Computed values

- neutral Ge atom interacting with a neutral Rb atom in vacuum, lowest-lying state found, classical elastic scattering, repulsive part of the interaction, vs. relative kinetic energy: scalar-relativistic LDA (remark: not checked against measurements) momentum-transfer cross section at 100 eV 4.36 Å², momentum-transfer cross section at 300 eV 2.61 Å², momentum-transfer cross section at 1000 eV 1.42 Å², momentum-transfer cross section at 3000 eV 0.745 Å²